Simulation summary

a single Ni adatom on Si(111), with one F on each top Si atom; r²SCAN+rVV10 (remark: it lies within the top layers, so is no ordinary adatom; an idealized termination); nearest-neighbour distance to Si at the preferred adsorption site 2.29 Å; elevation above the unadsorbed surface's outermost atom at the energetically lowest site -2.13 Å; unsigned Hirshfeld spin moment of the adatom in its ground-state adsorption site 0.00 μ_B
single O adatom on bare CoSi2(111), ending in a Si-Co-Si trilayer; r²SCAN+rVV10; nearest-neighbour distance to Si at the preferred adsorption site 1.61 Å; elevation above the unadsorbed surface's outermost atom at the energetically lowest site 1.09 Å; Bader partial charge at the energetically preferred site -1.38 e; unsigned Hirshfeld spin moment of the adatom in its ground-state adsorption site 0.00 μ_B